1. HCHO* → CH2* + O* on RuAl(100): non-spin-polarized r2SCAN+rVV10//rev-vdW-DF2 in VASP (remark: the same calculation in rev-vdW-DF2 missed its lab check; these minima needn't be the lowest) forward barrier from the local minimum just before the transition state 0.858 eV, reverse barrier from the local minimum just after the transition state 1.402 eV
2. CH2CCH2* → CH2CCH* + H* on Ir(211): non-spin-polarized r2SCAN+rVV10//rev-vdW-DF2 (remark: the same calculation in rev-vdW-DF2 missed its lab check; these minima needn't be the lowest) forward barrier from the local minimum just before the transition state -0.001 eV, reverse barrier from the local minimum just after the transition state 1.025 eV
3. SiH2OH* → SiHOH* + H* on Mo(110): non-spin-polarized r2SCAN+rVV10//rev-vdW-DF2 in VASP (remark: the same calculation in rev-vdW-DF2 missed its lab check; these minima needn't be the lowest) forward barrier from the local minimum just before the transition state 0.088 eV, reverse barrier from the local minimum just after the transition state 0.373 eV
4. B–Cl bond scission of BCl* to B* + Cl* over Ru(0001): non-spin-polarized r2SCAN+rVV10//rev-vdW-DF2 in VASP (remark: the same calculation in rev-vdW-DF2 missed its lab check; these minima needn't be the lowest) forward barrier from the local minimum just before the transition state 0.542 eV, reverse barrier from the local minimum just after the transition state 0.763 eV
5. SiHF* → SiF* + H* on ZrSi2(021): non-spin-polarized r2SCAN+rVV10//rev-vdW-DF2 in VASP (remark: the same calculation in rev-vdW-DF2 missed its lab check; these minima needn't be the lowest) forward barrier from the local minimum just before the transition state 0.005 eV, reverse barrier from the local minimum just after the transition state 0.043 eV
6. CH3N* → CH3* + N* on Rh(111): non-spin-polarized r2SCAN+rVV10//rev-vdW-DF2 (remark: the same calculation in rev-vdW-DF2 missed its lab check; these minima needn't be the lowest) forward barrier from the local minimum just before the transition state 1.511 eV, reverse barrier from the local minimum just after the transition state 1.172 eV
7. reaction cyclo[C(CH2CH3)CH2CH2CHCH]* → EtCpH* + H* on IrAl(110), EtCpH: 1-ethylcyclopentadiene: non-spin-polarized r2SCAN+rVV10//rev-vdW-DF2 in VASP (remark: the same calculation in rev-vdW-DF2 missed its lab check; these minima needn't be the lowest) forward barrier from the local minimum just before the transition state 0.429 eV, reverse barrier from the local minimum just after the transition state 0.051 eV
8. Al(CH3)2ClF* → Al(CH3)2F* + Cl* on Al3Ti(110): non-spin-polarized r2SCAN+rVV10//rev-vdW-DF2 (remark: the same calculation in rev-vdW-DF2 missed its lab check; these minima needn't be the lowest) forward barrier from the local minimum just before the transition state 0.146 eV, reverse barrier from the local minimum just after the transition state 0.198 eV
9. reaction Al(CH3CH(CH2)CH3)2* → Al(CH3CH(CH2)CH3)* + CH3CH(CH2)CH3* on RhAl(110): non-spin-polarized r2SCAN+rVV10//rev-vdW-DF2 in VASP (remark: the same calculation in rev-vdW-DF2 missed its lab check; these minima needn't be the lowest) forward barrier from the local minimum just before the transition state 0.109 eV, reverse barrier from the local minimum just after the transition state 0.196 eV
10. CH3N(CH3)CH2CN(CH3)CH3* → CH3N(CH3)CCH2* + N(CH3)2* on NiAl(110): non-spin-polarized r2SCAN+rVV10//rev-vdW-DF2 in VASP (remark: the same calculation in rev-vdW-DF2 missed its lab check; these minima needn't be the lowest) forward barrier from the local minimum just before the transition state 0.757 eV, reverse barrier from the local minimum just after the transition state 0.591 eV
11. CHC* → C2* + H* on Al3Sc(111): non-spin-polarized r2SCAN+rVV10//rev-vdW-DF2 (remark: the same calculation in rev-vdW-DF2 missed its lab check; these minima needn't be the lowest) forward barrier from the local minimum just before the transition state 0.794 eV, reverse barrier from the local minimum just after the transition state 1.033 eV
12. the reaction SiFI3* → SiFI2* + I* on NiSi(111): non-spin-polarized r2SCAN+rVV10//rev-vdW-DF2 (remark: the same calculation in rev-vdW-DF2 missed its lab check; these minima needn't be the lowest) forward barrier from the local minimum just before the transition state 0.146 eV, reverse barrier from the local minimum just after the transition state 1.733 eV
13. CHNH2* → NH2* + CH* on Al3Ta(110): non-spin-polarized r2SCAN+rVV10//rev-vdW-DF2 in VASP (remark: the same calculation in rev-vdW-DF2 missed its lab check; these minima needn't be the lowest) forward barrier from the local minimum just before the transition state 0.730 eV, reverse barrier from the local minimum just after the transition state 1.789 eV
14. CH3CH2CHC* → CH3CHCHC* + H* on TiSi(210): non-spin-polarized r2SCAN+rVV10//rev-vdW-DF2 in VASP (remark: the same calculation in rev-vdW-DF2 missed its lab check; these minima needn't be the lowest) forward barrier from the local minimum just before the transition state 0.361 eV, reverse barrier from the local minimum just after the transition state 0.038 eV
15. CH2NH2* → CH2NH* + H* on CoSi(100): non-spin-polarized r2SCAN+rVV10//rev-vdW-DF2 in VASP (remark: the same calculation in rev-vdW-DF2 missed its lab check; these minima needn't be the lowest) forward barrier from the local minimum just before the transition state 1.016 eV, reverse barrier from the local minimum just after the transition state 0.751 eV
16. the reaction CH2CCH2* → CH2CCH* + H* on tetragonal MoSi2(110): non-spin-polarized r2SCAN+rVV10//rev-vdW-DF2 in VASP (remark: the same calculation in rev-vdW-DF2 missed its lab check; these minima needn't be the lowest) forward barrier from the local minimum just before the transition state 0.680 eV, reverse barrier from the local minimum just after the transition state 0.191 eV